DFT results

r2SCAN meta-GGA run on PbTi2O6 (space group Pbcn), (310) surface plane finished: surface formation energy = 1.06 J m-2